First-principles data

r²SCAN+rVV10 run on Tl2PbHfSe4 (C2/c, No. 15) finished: net magnetization = 0.00 μB/atom
r2SCAN run on Ruddlesden-Popper Sr2ZrO4 (I4/mmm, No. 139) finished: net magnetization = 0.00 μB/atom
PBEsol run on V2GeN (P63/mmc, No. 194) finished: net magnetization = 0.00 μB/atom
r²SCAN+rVV10 run on Pb23TiSn8Te32 (Cm, No. 8) (remark: the magnetic order is undecided) finished: net magnetization = 0.03 μB/atom
r2SCAN run on CdGa2SnAs4 (I-42m) finished: net magnetization = 0.00 μB/atom
r2SCAN run on SrZn3Ga (I-4m2) finished: net magnetization = 0.00 μB/atom
r²SCANh run on NaInTe2 (Ibam, No. 72) finished: net magnetization = 0.00 μB/atom
PBEsol run on BaMg12 (I4/mmm) finished: net magnetization = 0.00 μB/atom
r2SCAN run on Ti8In8ON3 (R-3m, No. 166) finished: net magnetization = 0.00 μB/atom
r²SCAN+rVV10 run on Sc3AlO6 (R-3) finished: net magnetization = 0.00 μB/atom
r²SCANh run on Hg3BeTe4 (P-43m, No. 215) finished: net magnetization = 0.00 μB/atom
r²SCANh run on Mg15NiS16 (Im-3m, No. 229) (remark: the magnetic order is undecided) finished: net magnetization = 0.06 μB/atom
r2SCAN run on Li5NiNb6O18 (P1, No. 1) finished: net magnetization = 0.03 μB/atom
r2SCAN run on Ti2Ni2In (P42/mnm, No. 136) finished: net magnetization = 0.00 μB/atom
r2SCAN run on Nb5S2 (I4/mmm, No. 139) finished: net magnetization = 0.00 μB/atom
r2SCAN run on CuHgInTe3 (I-42d, No. 122) finished: net magnetization = 0.00 μB/atom
r2SCAN run on Gd12Nb3AsO28 (C2/m, No. 12) (remark: the magnetic order is undecided) finished: net magnetization = 0.00 μB/atom
r²SCAN+rVV10 run on KBiMgCl6 (P-31c, No. 163) finished: net magnetization = 0.00 μB/atom
LDA run on PbGe7 (P-43m, No. 215) finished: net magnetization = 0.00 μB/atom
r2SCAN run on ZrGa3 (Pm-3m, No. 221) finished: net magnetization = 0.00 μB/atom
r²SCAN+U run on Rb2WF6 (I4/mmm) (remark: the magnetic order is undecided) finished: net magnetization = 0.22 μB/atom
revTPSS run on La2Ni3Zn (Fmmm, No. 69) finished: net magnetization = 0.00 μB/atom
r2SCAN run on Ti5GeSi2 (Cmcm, No. 63) finished: net magnetization = 0.00 μB/atom
HSE06 run on alpha-Mn3O4 finished: net magnetization = 0.00 μB/atom; vs measured: saturation moment per atom = 0.264 μB (body-centred tetragonal)